Computed values

Q: What does transition-state theory on r2SCAN+rVV10 with PBEsol's prefactor give for a single Mo adatom at a close-packed Mo(110) step with Ni occupying half of the edge sites in alternation (remark: this method missed its lab check on barriers; the adatom is metastable, as it's lower once it enters or rearranges the surface; the slab's magnetism may be an artefact; the added element's arrangement is assumed; the prefactor is assumed, and may be tenfold off)?
A: The Γ_ex per path for step descent at 25 °C is 1e+09 s⁻¹, the Γ_ex per path for step descent at 100 °C is 4.7e+09 s⁻¹, the Γ_ex per path for step descent at 250 °C is 2.7e+10 s⁻¹ and the Γ_ex per path for step descent at 400 °C is 7.1e+10 s⁻¹.

Task: estimate the r2SCAN+rVV10//rev-vdW-DF2 result for surface decomposition of AlClI* to AlI* + Cl* on the Al termination of Al3Ti(110) (remark: this method puts whole depositions too far uphill).
Answer: reaction energy at infinite separation of the adsorbed species 0.40 eV

Task: estimate the HSE06-D3//r2SCAN+rVV10 result for N,N'-diisopropyl-N'',N''-dimethylguanidine adsorbed on α-cristobalite SiO2(101) with 4.9 single silanols per nm² (coverage 0.61 per nm², intact) (remark: the same calculation in r2SCAN+rVV10 missed its lab check; at best metastable, as a reacted form is lower in r2SCAN+rVV10).
Answer: E_ads (negative for stable adsorption) -1.27 eV

Q: What does optB88-vdW//rev-vdW-DF2 give for the reaction Al(N(CH3)2)3* + Co(tmeda)Cl2* → Al(N(CH3)2)3Cl* + Co(tmeda)Cl* on Al/Co-terminated CoAl(110) (tmeda: tetramethylethylenediamine) (remark: this method puts whole depositions too far uphill)?
A: The reaction energy at infinite separation of the adsorbed species is -0.37 eV.

Q: What does B2GP-PLYP-D3(BJ)//ωB97X-D3(BJ) give for gaseous BiF5 (name: bismuth pentafluoride) (remark: not checked against measurements)?
A: The IE_v is 15.13 eV, the adiabatic ionization energy is 13.55 eV, the E(neutral) − E(anion) with both at the neutral equilibrium geometry is 3.62 eV, the adiabatic electron affinity (AEA) is 4.60 eV and the anion VDE is 5.23 eV.

Task: estimate the HSE06 on r2SCAN geometries result for an O atom (bonded to 2 Ga and 1 Zn; 3.76 Å from the defect) at interstitial H (charge -1; as a hydroxyl; nearest metals Ga at 2.5 Å, Ga at 2.5 Å, Zn at 2.6 Å, Zn at 2.7 Å and Ga at 3.1 Å) in amorphous oxide of Ga and Zn in the atomic ratio 2:1 (remark: such values missed their lab check; a learned potential made the glass; metals trap two of the electrons, and in HSE06 such forms are almost never as stable as charge +1; includes a lasting rearrangement of the glass).
Answer: ¹⁷O quadrupole coupling constant (C_Q) -3.92 MHz

Task: estimate the r2SCAN result for an O atom (bonded to 3 In and 1 Zn; 2.88 Å from the defect) at an O vacancy holding one H (charge +1; as H on metal; the missing O was bonded to 1 In, 1 Ga and 2 Zn; nearest metals Zn at 1.8 Å, Zn at 2.1 Å, In at 2.5 Å, Ga at 2.9 Å and Zn at 3.4 Å) in a-InGaZnO (In:Ga:Zn = 4:2:3) (remark: such values missed their lab check; a learned potential made the glass; the sign means little, as η is near 1).
Answer: ¹⁷O quadrupole coupling constant (C_Q) -2.30 MHz and electric-field-gradient (EFG) asymmetry η 0.93

Q: What does r2SCAN+rVV10 give for a polar Pca2_1 Hf0.5Zr0.5O2(001) slab between the (110) faces of two tungsten electrodes shorted together (8 cation planes thick, ordered alloy, bcc W strained to fit the film, abrupt single-domain model, polarization counted from cubic fluorite, with 1 O added for each outermost cation at its top interface) (remark: not checked against measurements; such voltages were far off in lab checks, mostly with the wrong sign)?
A: The internal bias voltage at zero displacement field (top minus bottom electron barrier height) is 0.07 V.

Q: What does PBEsol ΔSCF on r2SCAN+rVV10 geometries give for a C atom (bonded to H, N and 2 C; C-N 1.45 Å, C-C 1.52 to 1.53 Å) of gaseous N,N'-diisopropylacetamidine (HiPr-amd) (isolated molecule)?
A: The binding energy E_b of the carbon 1s level with respect to the vacuum level on a scale anchored to one measured peak is 290.87 eV and the carbon 1s core-electron binding energy shift (ΔCEBE) from C bonded to 4 H in gaseous CH4 is 0.03 eV.

Q: What does LC-ωPBE-D3(BJ)/SMD//B3LYP-D4 give for the aqueous cleavage of the Ge-Si bond of GeH2(SiH3)-SiH3 (a cluster model of SiGe) by water (helped by F⁻) (3 further explicit waters, etchant at 1 mol/L, direct path with no adduct) (remark: this method missed its lab check; the change with temperature is unreliable; rough, as its top isn't a saddle; ωB97M-V's barriers for Ge and SiGe are far above those from measured etch rates)?
A: The log₁₀(k_TST/s⁻¹) per bond (80 °C, [etchant] = 1 M) is -16.3.

Task: estimate the LDA result for wz-Al0.67Sc0.33N with a cation-site Y concentration of 8.33% ((0001) film at -1% biaxial strain, one quasi-random Al28Sc16Y4N48 cell, single domain) (remark: not checked against measurements).
Answer: stress-form piezoelectric constant (e33) 2.58 C/m², stress-form piezoelectric constant (e31) -0.78 C/m², stress-form piezoelectric constant (e15) -0.37 C/m² and piezoelectric modulus e31,f of a laterally clamped film -2.60 C/m²

Q: What does B3LYP-D4/C-PCM give for H3PO4 attack on a Ge(SiH3)(OH)2-SiH3 cluster representing SiGe with Ge–Si bond rupture in aqueous medium (3 further explicit waters, etchant at 1 mol/L, direct path with no adduct) (remark: this method missed its lab check; ωB97M-V's barriers for Ge and SiGe are far above those from measured etch rates)?
A: The rise in G at 25 °C evaluated between the same two points as the ωB97M-V barrier is 150.9 kJ mol⁻¹.